Calculated properties

monoclinic CBr4 by DFT (LDA) -> electron effective mass 2.74 mₑ
Ir6NiRu (Cmmm), +2.4% biaxial strain in the (001) plane by DFT (r2SCAN) -> calculated energy gap 0.0 eV
Ca1 F6 Mn1 (C2/m) by DFT (r2SCAN) -> ρ 2.890 g cm⁻³, mean distance to the closest neighbouring atom 1.865 Å, a-axis length 9.310 Å, b-axis lattice constant 5.744 Å, length of lattice vector c 5.437 Å, lattice parameter β (conventional cell) 124.3 °; vs measured: Ca1 F6 Mn1 (LiSbF6 type, R-3): density 3.07 g/cm³ (powder, X-ray density)
Ga2 Hf6 Pd1 (P-62m) by DFT (r2SCAN) -> mean atomic volume 20 Å³ per atom
Co8 Ga1 Nb2 Ni1 (P3m1) by DFT-PBEsol -> mean atomic volume 12 Å³ per atom
Ba2 Sr1 Te3 (P-3m1) by optB88-vdW -> hole effective mass (harmonic mean over directions) 0.362 mₑ
Ag1 Ba4 Cu1 Si6 (Fmm2) by DFT-PBEsol -> formation energy from the elements -0.5 eV/atom
Fe1 Ir3 (Cmcm), +1% (001) biaxial strain by hybrid DFT (HSE06) -> magnetic moment per atom 0.0 μB/atom